* C49 hafnium digermanide(0 0 1), 9.4 Å slab: DFT (PBEsol) surface energy 1.37 J m-2